Within PBE0-D3(BJ)//ωB97X-D3(BJ), the gas-phase ligand exchange Ti(CH3)Cl3 + Al(N(CH3)2)3 → Ti(N(CH3)2)Cl3 + Al(N(CH3)2)2(CH3) (remark: not checked against measurements) is found to have an activation enthalpy at 298 K (from separated reactants, singlet path) of -18.4 kJ/mol.
Within r²SCAN + Landauer transport, Mo at the grain boundary of a Σ7 (321)[-111] symmetric tilt bicrystal of fcc Rh (substituting for Rh, 1.23 solute atoms per nm²) (remark: this method missed its lab check on pure metals' clean boundaries; the solute hardly binds there; the solute's site lies off the boundary plane; may not be converged) is found to have a specific resistance added to the clean boundary's of 0.046 fΩ m², a specific resistance of 0.549 fΩ m², a mean electron reflection probability of 55.9 % and a Landauer conductance per area of 1.018 ×10¹⁵ S/m².
A Ge_Hf center in ordered Hf0.5Zr0.5O2 [Pc] (net spin 1 μB at charge +1 and 0 μB at charge 0) was studied in DD-r²SCAN, where its mass-weighted displacement ΔQ between the charge states (+1/0) equals 3.63 amu^½ Å and its largest displacement of an atom between the charge states (+1/0) equals 0.26 Å.
gaseous TaCl3(NEtMe) (name: trichloro(ethylmethylamido)tantalum) was studied in binary-encounter-Bethe (BEB) theory on G0W0 levels//ωB97X-D3(BJ) (remark: not checked against measurements), where its total electron-impact ionization cross section at 50 eV equals 25.3 Å², its total electron-impact ionization cross section at 70 eV equals 26.5 Å², its total electron-impact ionization cross section at 100 eV equals 25.5 Å², its total electron-impact ionization cross section at 200 eV equals 19.8 Å², its total electron-impact ionization cross section at 500 eV equals 11.5 Å² and its total electron-impact ionization cross section at 1000 eV equals 6.90 Å².
Within LAK on r²SCAN geometries, a Ga atom (bonded to 4 O; 2.79 Å from the defect) at an O vacancy (charge +2; the missing O was bonded to 1 Ga and 2 Zn; nearest metals Zn at 2.5 Å, Zn at 2.5 Å, Ga at 2.8 Å, Ga at 3.1 Å and Ga at 3.4 Å) in amorphous Ga-Zn oxide (Ga:Zn = 1:1) (remark: such values missed their lab check; a learned potential made the glass; includes a lasting rearrangement of the glass) is found to have a quadrupole coupling C_Q of ⁷¹Ga of -19.3 MHz.
Within r²SCAN+rVV10, the band of the rock of CH3 bonded to O (2 modes per cell) at the reacting site before the step OMe* + H* → MeOH (earlier: MeOH dissociates at a bond to H) on bare Mo(110) surface (1.1 nm² cell) (remark: such values missed their lab check in r2SCAN+rVV10) is found to have a harmonic wavenumber (intensity-weighted mean) of 1163 cm-1 and a harmonic wavenumber with D in place of H of 905 cm-1.
Within DD-r²SCAN, a Ti_La center in hexagonal lanthanum oxide (net spin 1 μB at charge 0 and 0 μB at charge -1, in a metastable form at charge 0) (remark: the spin is unsure; a lower electronic state was found; one vibration describes it poorly; such values missed their lab check) is found to have a Huang Rhys factor (charge 0, from the geometry of charge -1) of 39, an effective phonon energy (charge 0, along the 0/-1 configuration coordinate) of 26 meV, a Huang Rhys factor (charge -1, from the geometry of charge 0) of 73 and an effective phonon energy (charge -1, along the 0/-1 configuration coordinate) of 18 meV.
Ca migration by the vacancy mechanism in Ti2AlN [P63/mmc] (on Al's site, paired with a vacancy of Al) was studied in optB86b-vdW on r²SCAN geometries (remark: not checked against measurements; activation energies built on it missed their lab check), where its migration barrier (within the (001) plane) equals 0.71 eV and its top of the highest hop in which the guest moves (above the lowest guest-vacancy pair) equals 0.71 eV.
Sb migration by the vacancy mechanism in Ni2Al3 [P-3m1] (on Al's site, paired with a vacancy of Al) was studied in optB86b-vdW on r²SCAN geometries (remark: not checked against measurements; the host rearranges differently round the pair and the lone vacancy; in the lowest pair an atom of Ni has filled the Al vacancy and left its own site empty), where its solute-vacancy binding energy (positive if they attract) equals 0.84 eV.
Within HISS, V_O-Zr_Si in quartz (silica) [P3221] (net spin 0 μB at charge 0 and 1 μB at charge -1) (remark: such values missed their lab check) is found to have a vertical emission energy if radiative (electron capture at charge 0) of 0.38 eV, a vertical photoionization energy (electron release from charge -1) of 2.60 eV, a vertical emission energy if radiative (hole capture at charge -1) of 6.37 eV and a vertical photoionization energy (hole release from charge 0) of 8.59 eV.
Within DFT-r2SCAN, rutile GeO2 (P42/mnm) with W/(W+Ge) = 2.08% (7.5×10²⁰ cm⁻³) (periodic array of neutral dopants, at the undoped r2SCAN lattice, site symmetry mmm, no spin-orbit coupling) (remark: not checked against measurements; another form is close in energy, and other methods may prefer it; dopant states pin the Fermi level, so the carrier count is an estimate) is found to have a dopant scattering potential for electrons (rms matrix element times cell volume, between states 0.62 Å⁻¹ apart and 1.07 eV from the band edge) of 28 eV Å³.
An ordered monolayer of the aminosilane C6H17NSi (O-H* + R-SiMe2(NMe2) → O-SiMe2R* + HNMe2, R = ethyl) on 4H-SiC(0001):OH, with a 1:1 ratio of OH to top-layer Si atoms (3.05 molecules per nm², 1 per cell) was studied in BEEF-vdW on rev-vdW-DF2 geometries (remark: not checked against measurements; on the hexagonally stacked one of this polytype's two terraces), where its reaction energy per molecule (from the uncoated surface and the gas, negative if favourable) equals -0.16 eV.
Within DFT-r2SCAN, an In atom (bonded to 6 O at 2.10 to 2.24 Å) in non-crystalline In–Ga–Zn oxide with [In]:[Ga]:[Zn] = 10:1:1 (defect-free, quenched sample 7) (remark: such values missed their lab check, which had only other elements; a learned potential made the glass) is found to have a quadrupole coupling C_Q of ¹¹⁵In of 228 MHz and a field-gradient asymmetry η of 0.51.
Within DFT-HSE06, a substitutional zinc impurity at the boron site in c-BN (charge +1, spin 1, about C3v symmetry, nucleus: N with 4 B at 1.56 to 1.57 Å, 2.39 Å from the atom with the most spin, mean of 6 alike) is found to have a net p spin on the atom (in its PAW sphere) of 0.043 electrons.
Within r²SCAN+rVV10, the reaction SiH3CH3(g) → SiH2CH3* + H* (dissociative adsorption; SiH2CH3 goes to the Ge atom and H to the B atom) at the two atoms of one dimer (bare Ge and bare B) on clean Ge(001)-2×1 (2.56 nm² cell) (remark: this method missed its lab check on barriers; a barrierless path may exist; a higher saddle may lie on the way; a lower path may exist; the saddle covers only a later part of the step; the saddle covers only part of the step; the saddle may be that of another motion) is found to have a reverse barrier of 1.18 eV.
Within RPBE + defect scattering theory, N at a vacancy of Pt near Pt on Al's site in Al3Pt2 [P-3m1] (replacing one 2d Al atom) (remark: not checked against measurements) is found to have a residual resistivity in the dilute limit (averaged over directions) of 52.0 μΩ cm per at.%.
The band of the Hf-O stretch of OH bonded to Hf (3 modes per cell) on hydroxylated monoclinic HfO2(-111) slab carrying 2.3 bridging and 2.3 terminal OH groups per square nanometer (1.3 nm² cell) was studied in DFT-PBEsol (remark: not checked against measurements), where its infrared intensity (per cell, field normal to the surface) equals 57 km/mol.
Within PBEsol on HSE06 geometries, Ge_Al-Be_Al in w-aluminum nitride (charge +1, spin 1/2, about C1 symmetry, nucleus: Ge with 4 N at 1.87 to 1.88 Å, part of the defect, 3.75 Å from the atom with the most spin) is found to have a net spin on the atom (in its Voronoi cell) of 0.000 electrons.
Within r²SCAN+rVV10, a shorted capacitor of polar (Pca21) Hf0.5Zr0.5O2 (001) between Ta(110) electrodes (8 cation planes thick, ordered alloy, bcc Ta strained to fit the film, abrupt single-domain model, polarization counted from cubic fluorite, polarized from bottom to top, with one O moved from the film's outermost layer into the electrode at the bottom interface, one per 79 Å², neutral cell, planes counted from the interface that the polarization points away from) (remark: not checked against measurements) is found to have a defect-induced band shift relative to the Fermi level in cation plane 7 of -0.03 eV and a defect-induced band shift relative to the Fermi level in cation plane 8 of 0.01 eV.
Within ωB97X-D3(BJ), the precursor complex in the gas-phase ligand metathesis of IrCl3 with Al(C2H5)3 giving Ir(C2H5)Cl2 and Al(C2H5)2Cl (triplet) is found to have an entropy at 298 K and 1 bar relative to the separated reactants of -197.3 J/(mol K), a Ir-Al distance (additional bond between the two reactants) of 2.56 Å, a Ir-Al Mayer bond order (additional bond between the two reactants) of 0.55, a Ir-C distance (additional bond between the two reactants) of 2.59 Å, a Ir-C Mayer bond order (additional bond between the two reactants) of 0.20 and a Ir-H distance (additional bond between the two reactants) of 1.86 Å.
silver (Ag) [Fm-3m] (in shear on (111) along [-1-12], other stresses relaxed) was studied in RPBE (remark: past the first instability in r2SCAN), where its true shear stress (at 14% shear strain) equals 2.85 GPa, its true shear stress (at 17.5% shear strain) equals 3.34 GPa, its true shear stress (at 21% shear strain) equals 3.65 GPa, its true shear stress (at 24.5% shear strain) equals 3.73 GPa, its true shear stress (at 28% shear strain) equals 3.67 GPa and its true shear stress (at 31.5% shear strain) equals 3.47 GPa.
Mg replacing Ga, plus added H, near the interface of an amorphous HfO2 layer on amorphous InGaZnO4 (3.1 Å into the amorphous InGaZnO4 from interface 1) was studied in DFT-r2SCAN (remark: one site in one model; shallow levels aren't counted; its depth differs with its charge), where its stable charge with the Fermi level at the VBM of amorphous InGaZnO4 equals 2 e and its stable charge with the Fermi level at the CBM of amorphous InGaZnO4 equals 0.00 e.
An O atom (bonded to 3 Ga and 1 Zn; 2.77 Å from the defect) at an O vacancy (charge +2; the missing O was bonded to 3 Ga and 1 Zn; nearest metals Ga at 2.4 Å, Ga at 2.4 Å, Ga at 2.5 Å, Zn at 2.7 Å and Zn at 3.0 Å) in amorphous Ga-Zn oxide (Ga:Zn = 2:1) was studied in DFT-r2SCAN (remark: not checked against measurements; a learned potential made the glass; includes a lasting rearrangement of the glass; without the cell's charged background, about 0.2 eV higher per unit of positive charge; with the core hole its sign may differ), where its initial-state O 1s binding-energy shift (relative to its element's mean in the defect-free film) equals 0.65 eV and its initial-state O 1s binding-energy shift (relative to the same atom without the defect) equals 0.12 eV.
Within HSE06-D3(BJ)//r²SCAN+rVV10, the ligand transfer F* + HBr → Br* + HF, which hands Br to a top Al atom (originally bonded to 5 F) on α-AlF3(01-12) at its fivefold site (1.92 nm² cell) (remark: not checked against measurements; the ligand ends on another atom) is found to have a reaction energy (from the most strongly bound state found to the separated products) of 1.45 eV.
Within DFT-HSE06, Cl_O-Be_Ga in β-gallium oxide (charge +1, spin 1/2, on the Ga site with 4 O at a mean 1.84 Å and the O site with 3 Ga at a mean 1.91 Å, about C1 symmetry, nucleus: O with 3 Ga at 1.88 to 2.03 Å, 2.31 Å from the atom with the most spin) is found to have a principal ¹⁷O hyperfine value (smallest in size) of -13.5 MHz, a principal ¹⁷O hyperfine value (middle in size) of -13.7 MHz, a principal ¹⁷O hyperfine value (largest in size) of -175 MHz and a core-polarization part of the isotropic ¹⁷O hyperfine coupling of 46.1 MHz.
Al(C2H5)3Cl* → Al(C2H5)3* + Cl* on θ-CuAl2(101) (Al/Cu-terminated) was studied in rev-vdW-DF2 (remark: this method missed its lab check; only an estimate, as no saddle converged), where its activation barrier from the adsorbed reactant equals 0.28 eV.
substitutional Mo on Ti sites at the (113) twin boundary of C54-TiSi2 (one solute atom per 0.72 nm², with a the shortest axis and c the longest) was studied in DFT-r2SCAN (remark: not checked against measurements; the fracture surfaces are metastable), where its Rice-Wang change in the work of separation per solute atom (negative if embrittling) (solute left where the cleavage finds it) equals 0.45 eV, its change in the work of separation per area (solute left where the cleavage finds it) equals 0.10 J/m² and its free-surface segregation energy from a substitutional site in bulk TiSi2 (negative if bound) (solute left where the cleavage finds it) equals 0.41 eV.
Within RPBE//rev-vdW-DF2, CH3CCHC(CH3)O on Al/Ru-terminated RuAl(110) (remark: the same calculation in rev-vdW-DF2 missed its lab check) is found to have a formation energy (against CH4(g), H2O(g) and H2(g)) of 5.76 eV.
An Y_Al center in AlSc [Pm-3m] was studied in optB86b-vdW on r²SCAN geometries (remark: not checked against measurements), where its solution energy (against bulk Y and bulk Al) equals 1.65 eV.
GaSb (F-43m) with Tl on 3.12% of the Ga sites (5.5×10²⁰ cm⁻³) (periodic array of neutral dopants, at the undoped r2SCAN+rVV10 lattice, no spin-orbit coupling) was studied in TASK on r²SCAN geometries (remark: not checked against measurements), where its number of free carriers per dopant in the host's bands equals 0.00.
Within DFT-r2SCAN, an O atom (neighbours Zn at 1.98 Å (which has 4 O), Zn at 2.00 Å (4 O), Zn at 2.16 Å (4 O), In at 2.20 Å (5 O); 1.61 Å from the defect) at an O vacancy (charge +2; the missing O was bonded to 1 In and 3 Zn; nearest metals Zn at 1.8 Å, Zn at 2.0 Å, In at 2.7 Å, Zn at 2.7 Å and In at 3.3 Å) in amorphous In-Zn oxide (In:Zn = 2:1) (remark: not checked against measurements; a learned potential made the glass; without the cell's charged background, about 0.2 eV higher per unit of positive charge; with the core hole its sign may differ) is found to have an initial-state O 1s binding-energy shift (relative to its element's mean in the defect-free film) of 0.81 eV and an initial-state O 1s binding-energy shift (relative to the same atom without the defect) of 0.81 eV.
the gas-phase ligand exchange Sc(C2H5)2Cl + Zn(C2H5)2 → Sc(C2H5)3 + Zn(C2H5)Cl was studied in ωB97X-D3(BJ), where its reaction entropy at 298 K and 1 bar equals -1.1 J/(mol K) and its zero-point contribution to the reaction enthalpy equals -3.5 kJ/mol.